DFT results

[hybrid DFT (HSE06)] Ta3Ru4Al in #166, (11-20) surface plane, 8.7 Å thick film: calculated band gap = 0.00 eV
[DFT-PBEsol] MnFePd2PtNi3 in #47: calculated band gap = 0.00 eV
[hybrid DFT (HSE06)] CsRbAu2SSe in #6: calculated band gap = 2.31 eV
[OFR2] SrNi2Ga2 in #129, (1 0 0) surface plane, 4.2 Å thick film: calculated band gap = 0.00 eV
[WC] TiAgIn in #12, (0 0 1) surface plane, 9.6 Å thick film: calculated band gap = 0.00 eV
[hybrid DFT (HSE06)] Au3Al2 in R-3m: calculated band gap = 0.00 eV
[mBEEF] GaAl4N2P3 in #119, (1 0 0) surface plane, 3.6 Å thick film: calculated band gap = 1.76 eV
[hybrid DFT (HSE06)] InGa4AsSb4 in #160, (11-20) surface plane, 4.3 Å thick film: calculated band gap = 1.67 eV
[DFT-PBEsol] La3RuIn, (10-10)-oriented film, thickness ≈ 13 Å, indices referred to the ordered cell, Lu substituted for the outermost La: calculated band gap = 0.00 eV
[DFT-PBEsol] Ta2SnO6 in #12, (1 1 0) surface plane, 10.6 Å thick film: calculated band gap = 2.64 eV
[HSEsol] Ag3Cu in #187, (11-20) surface plane, 8.4 Å thick film: calculated band gap = 0.00 eV
[hybrid DFT (HSE06)] Mg4ZnCd3S8 in #1: calculated band gap = 3.29 eV
[hybrid DFT (HSE06)] CaLaCuTe3 in #11: calculated band gap = 1.14 eV
[hybrid DFT (HSE06)] Ta4CoSi in #97, (1 0 0) surface plane, 6.1 Å thick film: calculated band gap = 0.00 eV
[HISS] CoCu2Al2 in I4mm, (110) surface, 8.4 Å film: calculated band gap = 0.00 eV
[hybrid DFT (HSE06)] Ca2BiSb in #160, (11-20) surface plane, 9.8 Å thick film: calculated band gap = 0.24 eV
[hybrid DFT (HSE06)] Co3GaAl2 in #123, (1 1 0) surface plane, 6.0 Å thick film: calculated band gap = 0.00 eV
[DFT (LDA)] CaAlSiN3 in #4, (1 0 0) surface plane, 14.7 Å thick film: calculated band gap = 2.65 eV [lab value: bulk CaAlSiN3 (Cmc21): optical gap 5.3 eV (powder, absorption edge, approximate, diffuse reflection)]
[hybrid DFT (HSE06)] Mg2SnSiP4 in #82, (1 0 0) surface plane, 5.8 Å thick film: calculated band gap = 1.51 eV
[HSE06+D3(BJ)] Nb2WS4Se2 in #8, two-dimensional (2D) nanosheet, 1-layer: calculated band gap = 0.00 eV
[HSE12s] VPt3S2Se6 in #6: calculated band gap = 0.00 eV
[HISS+SOC] La2O3 in #167, (0001) surface plane, 7.7 Å thick film: calculated band gap = 3.75 eV [lab value: bulk La2O3 (P-3m1): band gap 6.0 eV (approximate)]
[HSEsol] La2PdNiCu in #11, (0 1 0) surface plane, 8.3 Å thick film: calculated band gap = 0.00 eV
[M06-SX] In2Bi2SSeTe4 in #8: calculated band gap = 0.72 eV